First-principles data

amorphous InGaZnO4 of low density (5.53 g/cm³), Zn atom (with a share of the trapped electrons; neighbours O at 2.01, 2.05 and 2.14 Å; nearest metal Ga at 2.42 Å; 3.24 Å from the defect) at interstitial H (charge -1; as a hydroxyl; nearest metals Zn at 2.4 Å, Zn at 2.6 Å, In at 2.8 Å, Zn at 3.2 Å and In at 3.3 Å); r²SCAN ΔSCF (remark: not checked against measurements; a learned potential made the glass; metals trap two of the electrons, and in HSE06 such forms are almost never as stable as charge +1; without the cell's charged background, about 0.2 eV higher per unit of positive charge); core-level Zn 2p binding-energy shift (relative to its element's mean in the defect-free film) 0.01 eV